{"compound": "4H-carborundum", "system": "pair made of a titanium dopant on a silicon site and a chlorine dopant on a carbon site (Ti_Si–Cl_C), 4H polytype, charge +2, spin 1/2, on the quasi-cubic site of C and the quasi-cubic site of Si, about Cs symmetry, nucleus: Si with 4 C at 1.82 to 1.91 Å, 3.23 Å from the atom with the most spin, mean of 2 alike", "method": "HSE06 hybrid DFT", "remark": "the isotropic part lacks core polarization", "principal ²⁹Si hyperfine value (smallest in size) [MHz]": -8.27, "principal ²⁹Si hyperfine value (middle in size) [MHz]": -9.02, "principal ²⁹Si hyperfine value (largest in size) [MHz]": -11.3}